Computed values

| Compound | Space group | Method | Remark | Formation energy [eV/atom] |
|---|---|---|---|---|
| monoclinic AuCuNi3Sn2 | #8 | N12 | doubtful: it includes the strain energy of another functional's geometry | -0.09 |
| orthorhombic Sr2Pt2SbAs3 | #38 | PET-OMat-S (machine-learned potential) | - | -0.78 |
| Pt3NiAl4 | P4/mmm | DFT-HSE06 | - | -1.00 |
| rhombohedral K5CuBi2 | #166 | DFT-r2SCAN | - | -0.42 |
| InGa2P2Sb | Cm | DFT-PBEsol | - | -0.18 |
| tetragonal Sc4AlInSi4 | #83 | DFT-r2SCAN | - | -0.70 |
| monoclinic Hf2Se3 | #11 | DFT-HSE06 | doubtful: it includes the strain energy of another functional's geometry | -1.40 |
| orthorhombic In2Al3Sb5 | #44 | DFT-r2SCAN | - | -0.25 |